According to HSE06 hybrid DFT, SrCo2O4 (space group P21/m, #11) has a theoretical band gap of 2.71 eV. According to r2SCAN meta-GGA, AuGaGe (space group F-43m, #216) has a colour CIELAB (L*) of 87, a colour CIELAB (a*) of -4, a colour CIELAB (b*) of -2 and a colour CIELAB (C*) of 4.